First-principles data

compound	space group	system	method	remark	result
decomposition of adsorbed Sc(CH3)Cl2 to adsorbed ScCl2 and adsorbed CH3 on Al/Sc-terminated Al3Sc(111)	-	-	harmonic transition-state theory on optB88-vdW//rev-vdW-DF2	the same calculation in rev-vdW-DF2 missed its lab check on barriers	200 °C forward rate constant, log10(k/s⁻¹) 6.7; 300 °C forward rate constant, log10(k/s⁻¹) 7.8; 400 °C forward rate constant, log10(k/s⁻¹) 8.6; log10 of the reverse rate constant in s⁻¹ at 300 °C, per site at unit coverages 9.3
amorphous Si3N4 with 4.3 NH2 and 4.3 NH per nm²	-	etch step (*N)2SiF2 + HF(g) → (*N)SiF3 + *NH (HF breaking the Si-N back bond; once the site has reacted with 1 HF), at the Si that starts bonded to F at 1.59, F at 1.61, N at 1.73 and N at 1.75 Å, whose 1.73 Å bond breaks, 1.16 nm² cell	RPBE//r2SCAN+rVV10	not checked against measurements; one patch of a glass that a learned potential made; one site of one small amorphous model; other bonds change too; the surface is metastable, as it has a lower form	reaction energy E_rxn of product formation at the best site located, referenced to infinitely separated reactants -1.12 eV
polar orthorhombic (Pca21) HfO2 with Sc on 18.8% of the cation sites and compensating vacancies on 4.69% of the O sites	-	stress-free, one quasi-random Hf26Sc6O61 cell	DFT (PBEsol)	not checked against measurements; the polar phase is strongly distorted; a more distorted form of the stress-free polar phase is lower	calculated band-gap energy (counting any defect levels) 3.81 eV
the reaction CoCl2* + H* → CoCl* + HCl* on Al/Co-terminated CoAl(110)	-	-	r2SCAN+rVV10//rev-vdW-DF2	this method puts whole depositions too far uphill; the energy of spin polarization is rev-vdW-DF2's; the program warned about an electronic state; the slab's lower magnetic state isn't used	reaction energy relative to isolated adsorbed species, without coadsorbate interactions 1.89 eV
reaction Cu(hfac)2* → Cu(hfac)* + hfac* on Al-terminated θ-CuAl2(001) precovered with 0.5 hfac per nm²	-	1.83 nm² cell, hfac: hexafluoroacetylacetonate	RPBE//rev-vdW-DF2	an adsorbed state may be short-lived; it may split as it lands; the surface itself rearranges; no saddle was found on the path; the top lies below the separated reactants or products	activation energy along the proposed path, from the adsorbed reactant -0.17 eV
AlH/Pt(111) adsorption system	-	-	rev-vdW-DF2	-	shortest interfacial Al–Pt bond, adsorbate Al to surface Pt 2.46 Å; adsorbate Al–H bond length 1.58 Å
Si substituting for Co at the coincidence interface of Si-terminated CoSi2(111) with β-Si3N4(0001)	-	one antisite atom per 0.49 nm², matched at 4:1 surface cells, rotated by 0°, Si3N4 strained by -1.2% and -1.2%	r2SCAN meta-GGA	not checked against measurements; an idealized interface, with no sites tried inside the Si3N4; the fracture surfaces are metastable	ΔE_seg^s, bulk CoSi2 substitutional site → CoSi2 fracture surface, antisite atom (negative if segregation is favored) -1.26 eV
Mo-doped Cu(100) (one substitutional dopant, site 3.6 Å below the surface)	-	-	rev-vdW-DF2	-	Mo z-coordinate relative to the top atoms of the clean slab (positive towards vacuum) -3.56 Å; distance of Mo from the ideal lattice position 0.00 Å; nearest Mo–Cu separation 2.57 Å; Bader net atomic charge Q(Mo) 0.48 e; largest shift in a host atom's position 0.10 Å
bare RuAl(110)	-	S atom (bonded to C, and to Ru and Al of the surface) of intact adsorbed COS, coverage 1.00 per nm²	PBEsol ΔSCF on r2SCAN+rVV10 geometries	its lab check passed, but had no case like this; at best metastable, as a reacted form is lower	Fermi-referenced S 2p3/2 XPS binding energy calibrated to a single measured peak 161.83 eV
densified amorphous SiO2	-	one H2 molecule, at one cell's bottleneck, in a ring of 10 Si and 10 O atoms, centred 1.84 Å from the nearest atom of the undisturbed glass, closest contact H to O 2.16 Å, at the transition state	r2SCAN+rVV10	the glass is a bond-switching model	net charge of the molecule from Bader analysis 0.00 e; intramolecular bond length 0.736 Å; maximum atomic displacement of the glass 0.41 Å; glass strain energy 0.28 eV
bare amorphous InGaZnO4	-	O atom (in OH; bonded to H, and to Ga and In of the surface) of reacted H2O (split into OH (on Ga and In) and H (on O)), coverage 0.86 per nm²	HSE06 ΔSCF on r2SCAN+rVV10 geometries	its lab check passed, but had no case like this; one small patch, and a learned potential made the glass; other products may be lower	O 1s binding energy (referenced to the vacuum level of the adsorbate-free surface, calibrated to one measured line) 538.52 eV; oxygen 1s core-electron binding energy shift (ΔCEBE) from the same level in the substrate 2.47 eV
gaseous CFBr3⁺	-	doublet, rearranged, cation of: tribromofluoromethane	ωB97X-D3(BJ)	-	Hirshfeld charge of the carbon atom 0.09 e; Hirshfeld charge of the fluorine atom 0.01 e; lowest Br Hirshfeld atomic charge 0.18 e; highest net charge on an individual bromine atom from Hirshfeld population analysis 0.36 e; Hirshfeld spin density on C 0.02; Hirshfeld spin density on F 0.00
intermetallic Cs5Cd2Tl11	Amm2	r²SCAN geometry, a < c < b setting	r2SCAN + SOC + Boltzmann transport with a constant relaxation time	the same calculation in r2SCAN missed its lab check on Hall coefficients for a constant mean free path; so anisotropic that a polycrystal's value can lie far from the mean	low-field Hall coefficient R0 for H ∥ a at T = 295 K 186 ×10⁻¹⁰ m³/C; ordinary Hall coefficient for B ∥ b and ωcτ ≪ 1 at 295 K (RH < 0 for electrons) 116 ×10⁻¹⁰ m³/C; normal Hall coefficient at 295 K in a weak magnetic field parallel to c (negative for n-type conduction) 117 ×10⁻¹⁰ m³/C; low-field ordinary Hall constant at 295 K, averaged over field directions (positive if hole-like) 140 ×10⁻¹⁰ m³/C
monoclinic HfO2	P2_1/c	Zr_Hf center, charge -1, spin 1/2, about C1 symmetry, nucleus: Hf with 7 O at 2.07 to 2.25 Å, 3.32 Å from the atom with the most spin	HSE06 hybrid DFT	hardly checked against measurements for such a metal; the orbital term is left out, and may be large; the isotropic part lacks core polarization	¹⁷⁷Hf isotropic hyperfine parameter a_iso -11.2 MHz; b(¹⁷⁷Hf) in A∥ = a + 2b 2.85 MHz
metal-ferroelectric-metal stack of (001)-oriented Pca2_1 ZrO2 and Si-terminated NiSi2(001) at zero bias	-	monodomain ferroelectric 8 cation layers thick, NiSi2 (CaF2 structure) constrained to its in-plane lattice, abrupt interfaces, polarization with respect to Fm-3m fluorite	LDA on r2SCAN+rVV10 geometries	the same calculation in HSE06 missed its lab check; the electrode is strained by up to 5.8%; an electrode reconstructed	electron Schottky barrier height with polarization pointing away from the interface 0.91 eV; EC − EF at the interface that the polarisation points towards 0.87 eV; Schottky barrier for holes ΦBp (P away from the contact) 2.86 eV; hole barrier height for polarization directed toward the interface 2.90 eV
δ′-Al3Li	Pm-3m	-	r2SCAN meta-GGA	not checked against measurements	combined area of the spin-up and spin-down Fermi surfaces 37.4 Å⁻²; vF (Fermi-surface average) 13.0 ×10⁵ m/s; Fermi-level DOS per atom 0.299 states/(eV atom)
exit-channel complex of the gas-phase WOF4 + AlH(CH3)2 → WH(O)F3 + Al(CH3)2F ligand exchange	-	total electron spin 0	ωB97X-V	-	F–Al bond length (additional bond between the reactants) 1.91 Å; F–Al Mayer BO (additional inter-reactant bond) 0.44; sum of Hirshfeld atomic charges Σq over the fragment from reactant 1 -0.10 e
intermetallic Zr4Al3	P6/mmm	Va_Zr center, 2e sublattice of Zr	PBEsol + dilute-defect thermodynamics	not checked against measurements	effective defect formation energy in the stoichiometric compound at low temperature 2.24 eV
zinc telluride ZnTe	F-43m	30-degree Shockley partial, Burgers vector 1/6⟨112⟩, line along ⟨110⟩, glide plane (111), core structure: glide set, unreconstructed, dipole array with cores 20 Å apart	r2SCAN meta-GGA	not checked against measurements	smallest Zn-Te bond distance at the Te core of the dislocation 2.56 Å; longest Zn–Te bond length in the Te dislocation core 2.81 Å
adsorbed HF on the Si0.5Ge0.5(100)-2×1 surface with singly H-terminated dimers (one H per dimer atom)	-	not dissociated, surface concentration 0.82E14 cm-2	RPBE-D3//r2SCAN+rVV10	not checked against measurements; one random arrangement of the alloy	adsorption energy E_ads (negative = exothermic) -0.16 eV
La-substituted Al0.75Sc0.25N in the layered hexagonal phase, kept flat, with La at 8.33% cation-site occupancy	-	fully relaxed, single Al32Sc12La4N48 SQS	r2SCAN+rVV10	not checked against measurements	lattice parameter a 3.490 Å; unit-cell parameter c 4.371 Å
amorphous mixed oxide of indium, gallium and zinc in the atomic proportions 1:1:2	-	O atom (bonded to 1 In, 1 Ga and 2 Zn at 1.98 to 2.21 Å), undefected host, quenched structure no. 2	LAK on r2SCAN geometries	such values missed their lab check; a learned potential made the glass	NQCC C_Q for ¹⁷O 1.52 MHz
reaction Zn(C2H5)* + H* → Zn* + C2H6* on Ru(0001) precovered with 11.8 O per nm²	-	cell cross-section 1.02 nm^2	RPBE//rev-vdW-DF2	this method puts whole depositions too far uphill	reaction energy relative to isolated adsorbed species, without coadsorbate interactions 0.13 eV
Al-doped polar orthorhombic Hf0.5Zr0.5O2 (Pca2₁) with Al on 12.5% of cation sites and charge-compensating vacancies on 3.12% of O sites	-	(001)-oriented film at 0% biaxial strain, single Hf14Zr14Al4O62 special quasirandom structure	r2SCAN+rVV10	not checked against measurements; a more distorted form of the stress-free polar phase is lower	lattice parameter a 5.228 Å; b-axis lattice parameter 4.997 Å; unit-cell parameter c 5.031 Å